Computed values

PBE+D3(BJ) gives the (110) surface of Ba2AgSb in Fm-3m (11.8 Å film) an E_vac − E_VBM of 2.32 eV.

PBE gives a (110) slab of rock-salt magnesium selenide (film thickness 7.8 Å) an E_vac − E_VBM of 5.14 eV.

PBE predicts that a (101̄0) slab of wurtzite aluminum phosphide in #186 (film thickness 13.4 Å) has an E_vac − E_VBM of 5.70 eV.

r2SCAN gives an isolated sheet of germanium telluride an E_vac − E_VBM of 4.33 eV.